Calculated properties

Zr-site Sb (Sb_Zr) in m-zirconia (charge state -1) was studied in r²SCAN (remark: such values missed their lab check, which had only other elements), where its initial-state shift in Zr 3d core-electron binding energy (ΔCEBE) from its perfect-crystal value, for a single atom 3.3 Å from the defect center equals -0.13 eV, its initial-state shift in Zr 3d core-electron binding energy (ΔCEBE) from its perfect-crystal value, for a single atom 3.4 Å from the defect center equals -0.17 eV, its initial-state E_B(defective) − E_B(pristine) for Zr 3d, averaged over 2 atoms 3.5 Å from the defect center equals -0.21 eV, its initial-state E_B(defective) − E_B(pristine) for Zr 3d, averaged over 2 atoms 3.6 Å from the defect center equals -0.21 eV, its initial-state shift in Zr 3d core-electron binding energy (ΔCEBE) from its perfect-crystal value, for a single atom 3.7 Å from the defect center equals -0.24 eV and its initial-state E_B(defective) − E_B(pristine) for Zr 3d, averaged over 2 atoms 4.1 Å from the defect center equals -0.24 eV.

Hf-site Ge (Ge_Hf) in HZO (HfZrO4) (No. 7) (defect with net charge 0 in the polar orthorhombic polymorph, (001) planes occupied alternately by hafnium and zirconium) was studied in r²SCAN (remark: such values missed their lab check, which had only other elements), where its initial-state shift in Zr 3d core-electron binding energy (ΔCEBE) from its perfect-crystal value, for a single atom 3.3 Å from the defect center equals -0.03 eV, its initial-state E_B(defective) − E_B(pristine) for Zr 3d, averaged over 2 atoms 3.4 Å from the defect center equals 0.03 eV, its initial-state shift in Zr 3d core-electron binding energy (ΔCEBE) from its perfect-crystal value, for a single atom 3.6 Å from the defect center equals 0.07 eV and its initial-state shift in Zr 3d core-electron binding energy (ΔCEBE) from its perfect-crystal value, for a single atom 4.1 Å from the defect center equals -0.27 eV.